Simulation summary

Task: estimate the rev-vdW-DF2 result for epsilon-O in C2/m (at 6 GPa).
Answer: electron effective mass 1.16 mₑ

Q: What does DFT (PBEsol) give for barium chromate(VI) in I41/a, #88?
A: The electron effective mass is 3.48 mₑ.

Q: What does HSE06+D3 give for SiCl3 in R-3 (-2.4% biaxial strain in the (0001) plane, other dimensions held)?
A: The electron effective mass is 1.52 mₑ.

Task: estimate the DFT (r2SCAN) result for GaAlN2 in Cm (+1.5% biaxial strain in the (100) plane, other dimensions held).
Answer: electron effective mass 0.24 mₑ

Task: estimate the DFT (PBEsol) result for Cd4MgHgBe2Te8 in Imm2.
Answer: electron effective mass 0.09 mₑ

Q: What does LMBJ give for Na2SeS in P63mc (+1.6% biaxial strain in the (10-10) plane)?
A: The electron effective mass is 0.61 mₑ.

Q: What does DFT (PBEsol) give for calcium dioxide in C2/c, #15 (remark: doubtful)?
A: The electron effective mass is 0.96 mₑ.

Q: What does DFT (PBEsol) give for a freestanding sheet of Sn3S4Se2 (remark: doubtful)?
A: The electron effective mass is 0.35 mₑ.

Q: What does r²SCAN+D3(BJ) give for AgGaP2Se6 in P-31c (+1% biaxial strain in the (0001) plane)?
A: The electron effective mass is 0.21 mₑ.

Q: What does DFT (PBEsol) give for Cu3AgNb4O12 in P1, #1 (under 2.5 GPa pressure)?
A: The electron effective mass is 0.97 mₑ.

Q: What does DFT (PBEsol) give for KClF6 in R-3m, #166 ((11-20)-plane biaxial strain: +1.6%) (remark: doubtful: two programs disagree under PBEsol)?
A: The electron effective mass is 1.95 mₑ.

Task: estimate the rVV10 result for LaScH2ClI3 in P3m1, #156.
Answer: electron effective mass 1.63 mₑ

Q: What does HISS give for C10H8N6 in P21, #4?
A: The electron effective mass is 3.00 mₑ.

In experiments on unstrained ZnTe (cubic, F-43m), the electron mass is 0.122 m_e.
Q: What does DFT (PBEsol) give for zinc telluride in P6422, #181 ((10-10) biaxial strain, ε∥ = -3%, ε⊥ = 0)?
A: The electron effective mass is 0.07 mₑ.

Task: estimate the rVV10 result for skippenite (Bi2Se2Te) (+3.6% strain along [0001], no Poisson relaxation).
Answer: electron effective mass 0.11 mₑ

Q: What does BEEF-vdW give for La5AgSe8 in I-4, #82?
A: The electron effective mass is 1.03 mₑ.

Task: estimate the BLYP result for LuHf2NbO8 in I-4m2, #119.
Answer: electron effective mass 1.04 mₑ

Task: estimate the SCAN+rVV10 result for C56H62Sn2 in P-1, #2.
Answer: electron effective mass 1.33 mₑ

Q: What does DFT (r2SCAN) give for karrooite (MgTi2O5) in Cmcm (-1.6% biaxial strain in the (010) plane) (remark: doubtful)?
A: The electron effective mass is 2.12 mₑ.

Task: estimate the DFT (PBEsol) result for ordered Al0.6Ga0.4N in I-4m2, #119.
Answer: electron effective mass 0.25 mₑ

Task: estimate the vdW-DF result for 3R-LaCuO2 ((11-20)-plane biaxial strain: -3%).
Answer: electron effective mass 0.81 mₑ

Task: estimate the rVV10 result for Ge2H12B2N2 in P21/c, #14 (under 1 GPa pressure).
Answer: electron effective mass 0.63 mₑ

Task: estimate the HISS result for C6N6O3 in P21, #4 (under 4 GPa pressure).
Answer: electron effective mass 1.89 mₑ

Q: What does HSE06+D3 give for C2H4O2SSe in Pc (-1% uniaxial strain along [010])?
A: The electron effective mass is 1.09 mₑ.

Task: estimate the hybrid DFT (HSE06) result for LaTaN2O in Fmmm, #69 ((001)-plane biaxial strain: +0.75%) (remark: doubtful).
Answer: electron effective mass 0.36 mₑ

Task: estimate the DFT (r2SCAN) result for Mg2CdZn2S5 in I-4m2.
Answer: electron effective mass 0.23 mₑ

Task: estimate the HSE06+D3 result for Sb4SSe3Te2 in R3m, #160 ((0001)-plane biaxial strain: -1%).
Answer: electron effective mass 0.18 mₑ

Q: What does optB88-vdW give for Hf2GeSiO8 in P2/m, #10?
A: The electron effective mass is 0.44 mₑ.

Q: What does DFT (r2SCAN) give for Mg3HgZn4S8 in P3m1, #156?
A: The electron effective mass is 0.26 mₑ.

Q: What does DFT (r2SCAN) give for ordered Ge0.4Si0.6 in Imma, #74 ((010)-plane biaxial strain: +2%) (remark: doubtful)?
A: The electron effective mass is 0.27 mₑ.

Q: What does rVV10 give for C4H9PO4S in Pc (remark: doubtful: the cell isn't fully relaxed)?
A: The electron effective mass is 3.28 mₑ.

Q: What does DFT (r2SCAN) give for PbZn7O8 in P3m1, #156 ((0001)-plane biaxial strain: +1.5%)?
A: The electron effective mass is 0.59 mₑ.